{"compound": "a Si vacancy near the interface of nitrided SiO2 on the polar faces of 4H-SiC", "system": "3.8 Å into the 4H-SiC from interface 2, the C face, (000-1), of 4H-SiC against nitrided SiO2, at a site bonded to 4 C", "method": "HSE", "remark": "one site in one model; the defect moves or rebonds away from this site; this method missed its lab check", "isotropic C-13 hyperfine coupling of the atom with the most spin (charge state 0) [MHz]": 63.4}